Formula & Symmetry & System & Theory & Remark & Result \\
\hline
bare, unpassivated (110) GaAs & - & surface Ga atom (bonded to 3 As, and to Cl of the adsorbate; 0.4 Å below the adsorbate-free surface's top heavy atom) beside intact adsorbed AlMe2Cl, surface coverage 0.74 nm⁻² & r2SCAN ΔSCF on r2SCAN+rVV10 geometries & its lab check passed, but had no case like this & XPS chemical shift of Ga 2p3/2 from the substrate component 0.14 eV; Ga 2p3/2 core-level shift excluding final-state screening, relative to the same line of the substrate -0.17 eV; final-state term of ΔE_B(Ga 2p3/2) relative to the substrate peak 0.31 eV \\
the reaction Si2H6* → SiH3SiH2* + H* on Co/Si-terminated CoSi(100) precovered with 1.3 iPr-amd per nm² & - & 1.56 nm² cell, iPr-amd: N,N'-diisopropylacetamidinate & harmonic transition-state theory on optB88-vdW//rev-vdW-DF2 & the same calculation in rev-vdW-DF2 missed its lab check on clean surfaces' barriers & 300 °C reverse rate constant per site at unit coverages, log10(k/s⁻¹) 4.1; log10(s_r) at 300 °C, with s_r the reactive sticking coefficient without blocking by the layer 0.0 \\
amorphous ternary oxide containing indium and zinc in a mole ratio of 1 to 3 & - & Zn atom (bonded to 4 O; 3.82 Å from the defect) at interstitial H (charge +1; as a hydroxyl; nearest metals Zn at 2.3 Å, Zn at 2.5 Å, In at 2.6 Å, In at 2.9 Å and Zn at 2.9 Å) & DFT-r2SCAN & such values missed their lab check; a learned potential made the glass; includes a lasting rearrangement of the glass & C_Q(⁶⁷Zn) 20.0 MHz; electric-field-gradient (EFG) asymmetry η 0.38 \\
trigonal Ni₂Al₃ & P3̄m1 & interstitial chlorine atom (Clᵢ), another low-lying site, Cl displaces Ni and occupies its site, adjacent to 4 Al (host Ni off the lattice sites), 0.69 Å from the nearest ideal Ni site & DFT-r2SCAN & - & lowest of the three local vibrational mode energies of Cl (host atoms fixed) 16 meV; second-lowest of the three local vibrational mode energies of Cl (host atoms fixed) 17 meV; highest Cl vibrational frequency ħω in the rigid-lattice approximation 43 meV \\